compound	symmetry	functional	result
GaPr2SbO7	Imma	r²SCAN shifted to the HSE06 gap	n (E ∥ a, λ = 589 nm) 2.05; refractive index for 589 nm light polarised parallel to the b-axis 2.02; n (E ∥ c, λ = 589 nm) 2.03
IrCs4O4	C2/m	r²SCAN shifted to the HSE06 gap	n(589 nm) at 31° from the a axis 1.86; refractive index for 589 nm light polarised parallel to the b-axis 2.11; principal refractive index at 589 nm (axis inclined 50° to c) 2.15